Calculated properties

## Sn3ZnO4 [Pm]
DFT-LDA results
hole mass (harmonic mean over directions): 0.628 m_e

## FeIrCo4(110) surface [Pmmm], film thickness 8.2 Å
r2SCAN meta-GGA results
remark: not the ground state
net magnetic moment: 1.80 μB/atom

## TiPt2Zn2(110) surface [C2/m], film thickness 9.8 Å
mBEEF results
work function: 5.02 eV

## BiAlTe3 [P21/m]
HLE17 results
remark: doubtful
hole mass (harmonic mean over directions): 0.826 m_e

## Na3NbSe4(001) surface [I-43m], film thickness 7.4 Å
AM05 results
ionization energy: 5.90 eV

## CoNi3Cu3(11-20) surface [R3m], film thickness 4.9 Å
EAM (force field) results
surface energy: 1.93 J/m2

## MnNi2Zn(100) surface [I4/mmm], film thickness 5.6 Å
HSE12s results
remark: doubtful: the cells may be in different spin or electronic states, so their differences needn't come from the stated change
density of states within about 0.2 eV of the Fermi level: 0.282 states/eV per atom
spin polarisation near the Fermi level: -5.99 %

## Pt5Ni6 [P1], V_Ni× defect (site 5 of 6), 33-site supercell
r2SCAN meta-GGA results
density of states within about 0.4 eV of the Fermi level: 0.958 states/eV per atom
spin polarisation near the Fermi level: -56.89 %
net spin moment of the cell: 20.09 μB
largest spin moment on one atom: 1.033 μB